Computed values

## gas-phase reaction ZnH(SiMe3) → ZnH + SiMe3
PBE0-D3(BJ) results
Zn-Si bond distance to the departing ligand in the reactant complex: 2.376 Å
sum of Wiberg-Mayer bond orders to the leaving ligand: 0.58
compliance-based force constant of the bond that breaks: 128 N/m
atoms-in-molecules (AIM) charge on the leaving ligand in the reactant: -0.05 e
bond snapping energy (electronic, unrelaxed fragments): 278 kJ mol⁻¹

## the gas-phase reaction Zn(SiCl3)Cl → ZnCl + SiCl3
PBE0-D3(BJ) results
Zn-Si bond distance to the departing ligand in the reactant complex: 2.323 Å
sum of Wiberg-Mayer bond orders to the leaving ligand: 0.62
compliance-based force constant of the bond that breaks: 149 N/m
atoms-in-molecules (AIM) charge on the leaving ligand in the reactant: -0.14 e
bond snapping energy (electronic, unrelaxed fragments): 291 kJ mol⁻¹